Simulation summary

With DFT-PBEsol, we obtain for Cr3C (space group Pnma) a D_calc of 7.40 g/cc, an energy relative to the most stable decomposition products of 11 meV per atom and an electronic DOS g(EF) of 0.74 per eV per atom.

With r2SCAN+U, we obtain for Ba7CaCr8F40 (space group P1, No. 1) a D_calc of 4.66 g/cc and an energy relative to the most stable decomposition products of 12 meV per atom.

With DFT-r2SCAN, we obtain for ordered GeTe0.5Se0.5 (space group R-3m, No. 166) a D_calc of 5.99 g/cc, an energy relative to the most stable decomposition products of 97 meV per atom and a cohesive energy (E_coh) of 3.19 eV atom⁻¹.

Calculations on Ni5GeP (space group P4/mmm, No. 123) with DFT-PBEsol yield a D_calc of 8.43 g/cc, an energy relative to the most stable decomposition products of 4 meV per atom and an electronic DOS g(EF) of 0.63 per eV per atom.

Calculations on Ti15TaO32 (space group P-4m2, No. 115) with r2SCANh yield a D_calc of 4.28 g/cc and an energy relative to the most stable decomposition products of 0 meV per atom.

With DFT-r2SCAN, we obtain for Ti2ZnAl3 (space group Cmmm, No. 65) a D_calc of 4.33 g/cc, an energy relative to the most stable decomposition products of 0 meV per atom, a cohesive energy (E_coh) of 4.03 eV atom⁻¹ and an electronic DOS g(EF) of 0.48 per eV per atom.

With revTPSS, we obtain for Ta4NbRe3 (space group Pmmm, No. 47) a D_calc of 17.55 g/cc and an electronic DOS g(EF) of 0.40 per eV per atom.

With r2SCAN+rVV10, we obtain for ordered Hg0.2Cd0.8Te (space group I-4, No. 82) a D_calc of 6.17 g/cc, an energy relative to the most stable decomposition products of 3 meV per atom and a cohesive energy (E_coh) of 2.28 eV atom⁻¹.

Calculations on MAB phase Mn2AlB2 (space group Cmmm, No. 65) with DFT-r2SCAN yield a D_calc of 5.47 g/cc, an energy relative to the most stable decomposition products of -13 meV per atom, a cohesive energy (E_coh) of 4.87 eV atom⁻¹ and an electronic DOS g(EF) of 0.35 per eV per atom.

With DFT-r2SCAN, we obtain for Ti2V2C3 (space group R-3m, No. 166) a D_calc of 5.29 g/cc, an energy relative to the most stable decomposition products of 16 meV per atom, a cohesive energy (E_coh) of 6.73 eV atom⁻¹ and an electronic DOS g(EF) of 0.27 per eV per atom.

With DFT-r2SCAN, we obtain for V12NiGa3 (space group Pmmm, No. 47) a D_calc of 6.87 g/cc, an energy relative to the most stable decomposition products of 34 meV per atom, a cohesive energy (E_coh) of 4.54 eV atom⁻¹ and an electronic DOS g(EF) of 1.08 per eV per atom.

With r2SCAN+rVV10, we obtain for CaGe2 (space group P-3m1, No. 164) a D_calc of 4.52 g/cc, an energy relative to the most stable decomposition products of 20 meV per atom, a cohesive energy (E_coh) of 4.00 eV atom⁻¹ and an electronic DOS g(EF) of 0.11 per eV per atom.

Calculations on MgFe2O(PO4)2 (space group Pnma) with r2SCAN+U yield a D_calc of 3.57 g/cc and an energy relative to the most stable decomposition products of 41 meV per atom.

Calculations on NiBe3Cd4Sn8P16 (space group I-4, No. 82) with DFT-r2SCAN yield a D_calc of 4.54 g/cc, an energy relative to the most stable decomposition products of 58 meV per atom and a cohesive energy (E_coh) of 3.33 eV atom⁻¹.

Calculations on Pd2InSe3 (space group P-3m1, No. 164) with r2SCAN+rVV10 yield a D_calc of 7.55 g/cc, an energy relative to the most stable decomposition products of 38 meV per atom, a cohesive energy (E_coh) of 3.73 eV atom⁻¹ and an electronic DOS g(EF) of 0.40 per eV per atom.

Calculations on Be15NiO16 (space group P1, No. 1) with DFT-r2SCAN yield a D_calc of 3.28 g/cc, an energy relative to the most stable decomposition products of 53 meV per atom and a cohesive energy (E_coh) of 6.16 eV atom⁻¹.

With DFT-r2SCAN, we obtain for TiNb4Mo3 (space group P4mm, No. 99) a D_calc of 8.74 g/cc, an energy relative to the most stable decomposition products of 38 meV per atom, a cohesive energy (E_coh) of 5.98 eV atom⁻¹ and an electronic DOS g(EF) of 1.09 per eV per atom.

With DFT-r2SCAN, we obtain for La16GeSi23O72 (space group Cm, No. 8) a D_calc of 4.18 g/cc, an energy relative to the most stable decomposition products of 44 meV per atom and a cohesive energy (E_coh) of 6.69 eV atom⁻¹.

With r2SCAN+rVV10, we obtain for ZrSnO4 (space group P2/c) a D_calc of 6.25 g/cc, an energy relative to the most stable decomposition products of 43 meV per atom and a cohesive energy (E_coh) of 6.28 eV atom⁻¹.

With r2SCAN+rVV10, we obtain for Ag2ZrF7 (space group C2/c, No. 15) a D_calc of 6.25 g/cc, an energy relative to the most stable decomposition products of 5 meV per atom and a cohesive energy (E_coh) of 4.55 eV atom⁻¹.

Calculations on MgZr31Ga16 (space group Fmm2, No. 42) with DFT-r2SCAN yield a D_calc of 6.74 g/cc, an energy relative to the most stable decomposition products of 18 meV per atom, a cohesive energy (E_coh) of 5.16 eV atom⁻¹ and an electronic DOS g(EF) of 0.86 per eV per atom.

Calculations on Ca15HgAl24O52 (space group R3m, No. 160) with DFT-r2SCAN yield a D_calc of 2.79 g/cc, an energy relative to the most stable decomposition products of 45 meV per atom and a cohesive energy (E_coh) of 6.10 eV atom⁻¹.

With DFT-r2SCAN, we obtain for Pb3GeS4 (space group Pm, No. 6) a D_calc of 6.66 g/cc, an energy relative to the most stable decomposition products of 54 meV per atom and a cohesive energy (E_coh) of 3.56 eV atom⁻¹.

With r2SCAN+rVV10, we obtain for Cd8Zn23FeTe32 (space group P-42m, No. 111) a D_calc of 5.72 g/cc, an energy relative to the most stable decomposition products of 18 meV per atom, a cohesive energy (E_coh) of 2.60 eV atom⁻¹ and an electronic DOS g(EF) of 0.00 per eV per atom.

Calculations on Ba4GeO (space group C2/c, No. 15) with DFT-r2SCAN yield a D_calc of 3.99 g/cc, an energy relative to the most stable decomposition products of 78 meV per atom, a cohesive energy (E_coh) of 3.66 eV atom⁻¹ and an electronic DOS g(EF) of 0.38 per eV per atom.

With DFT-r2SCAN, we obtain for A15 V3Sn (no spin) a D_calc of 7.50 g/cc, a cohesive energy (E_coh) of 4.42 eV atom⁻¹ and an electronic DOS g(EF) of 1.425 per eV per atom.

Calculations on LiAlS2 (space group I-42d, No. 122) with DFT-r2SCAN yield a D_calc of 2.06 g/cc, an energy relative to the most stable decomposition products of -87 meV per atom and a cohesive energy (E_coh) of 4.24 eV atom⁻¹.

Calculations on Ti3TaIn2 (space group P4/mmm, No. 123) with r2SCAN+rVV10 yield a D_calc of 8.35 g/cc, an energy relative to the most stable decomposition products of 15 meV per atom, a cohesive energy (E_coh) of 4.93 eV atom⁻¹ and an electronic DOS g(EF) of 0.42 per eV per atom.

With r2SCAN+rVV10, we obtain for BaNbO2N (space group P4/mmm, No. 123) a D_calc of 6.65 g/cc, an energy relative to the most stable decomposition products of 81 meV per atom and a cohesive energy (E_coh) of 6.43 eV atom⁻¹.

Calculations on ordered In0.75Al0.25Sb (space group P-43m, No. 215) with r2SCAN+rVV10 yield a D_calc of 5.37 g/cc, an energy relative to the most stable decomposition products of 6 meV per atom and a cohesive energy (E_coh) of 3.06 eV atom⁻¹.

Calculations on Ba2CuScO4 (space group P4/mmm) with DFT-r2SCAN yield a D_calc of 5.47 g/cc, an energy relative to the most stable decomposition products of -41 meV per atom and a cohesive energy (E_coh) of 5.72 eV atom⁻¹.

With DFT-r2SCAN, we obtain for Y6In2O (space group Fm-3m) a D_calc of 5.67 g/cc, an energy relative to the most stable decomposition products of 58 meV per atom, a cohesive energy (E_coh) of 4.59 eV atom⁻¹ and an electronic DOS g(EF) of 0.69 per eV per atom.